Simulation summary

NH$_2$/NH-terminated β-Si$_3$N$_4$(0001) with 6.0 NH$_2$ nm⁻² and 6.0 NH nm⁻², Sn atom (bonded to 4 Cl, and to N of the surface) of intact adsorbed SnCl4, θ = 0.67 nm⁻² by r2SCAN ΔSCF on r2SCAN+rVV10 geometries (remark: not checked against measurements; less sure, as electrons probably drifted into a level that the hole pulls down) → Sn 3d5/2 CLS relative to Sn coordinated to 4 Cl in an isolated SnCl$_4$ molecule -3.17 eV, Sn 3d5/2 core-level shift minus its initial-state part, relative to Sn bonded to 4 Cl in gas-phase SnCl$_4$ -1.17 eV
bare (110) surface of rutile SnO$_2$, surface Sn atom (bonded to 5 O, and to O of the adsorbate; 1.4 Å below the adsorbate-free surface's top heavy atom) beside the adsorbed product of the step MoO2Cl2 → MoO2Cl* + Cl*, θ = 0.78 nm⁻² by HSE06 ΔSCF on r2SCAN+rVV10 geometries (remark: its lab check passed, but had no case like this; the product may have lower forms) → Sn 3d5/2 chemical shift referenced to the substrate's own Sn 3d5/2 line 0.46 eV
fully oxygen-covered TiN(111), with the O adatoms extending the N sublattice and a third of them carrying H, Sn atom (in C6H20N3Sn, which has no bond to the surface; bonded to 3 N) of reacted Sn(NMe2)4 (split into C6H20N3Sn (with H2 from the slab, with no bond to the surface) and C2H7N (with H from the slab, with no bond to the surface)), θ = 1.08 nm⁻² by RPBE ΔSCF on r2SCAN+rVV10 geometries (remark: not checked against measurements; an idealized termination; other products may be lower; the hole is probably overscreened in this small cell; a charge-transfer final state, so the main line may lie higher) → core-level Sn 3d5/2 binding-energy shift (relative to Sn bonded to 4 N in gaseous Sn(NMe2)4, after adding the adsorbate-free surface's work function) -1.46 eV
Si(100)-(2×1) with every dimer capped by one OH and one H, the OH groups aligned on one side of the row, Sn atom (in C6H19N3Sn; bonded to 3 N, and to Si of the surface) of reacted Sn(NMe2)4 (split into C6H19N3Sn (with H from the slab, on Si) and C2H6N (on Si)), θ = 0.85 nm⁻² by HSE06 ΔSCF on r2SCAN+rVV10 geometries (remark: not checked against measurements; other products may be lower) → core-level Sn 3d5/2 binding-energy shift (relative to Sn bonded to 4 N in gaseous Sn(NMe2)4) -0.37 eV
amorphous Al$_2$O$_3$ surface at a coverage of 7.2 OH per nm², Sn atom (bonded to 4 Cl, and to O of the surface) of intact adsorbed SnCl4, θ = 0.90 nm⁻² by HSE06 ΔSCF on r2SCAN+rVV10 geometries (remark: not checked against measurements; one small patch, and a learned potential made the glass; the surface is metastable, as it has a lower form) → Sn 3d5/2 CLS relative to Sn coordinated to 4 Cl in an isolated SnCl$_4$ molecule -2.33 eV
(101)-oriented α-cristobalite SiO$_2$ with a single-silanol surface concentration of 4.9 × 10¹⁴ cm⁻², Sn atom (in C6H17N3Sn; bonded to 3 N, and to O of the surface) of the adsorbed product of the step O-Sn(NMe2)3* + H → O-Sn(NMe2)2(NMeCH2)* + H2 (earlier: Sn(NMe2)4 binds at O-H and loses NMe2 as HNMe2), θ = 0.61 nm⁻² by PBEsol ΔSCF on r2SCAN+rVV10 geometries (remark: not checked against measurements; the product may have lower forms; less sure, as electrons probably drifted into a level that the hole pulls down) → core-level Sn 3d5/2 binding-energy shift (relative to Sn bonded to 4 N in gaseous Sn(NMe2)4) 1.12 eV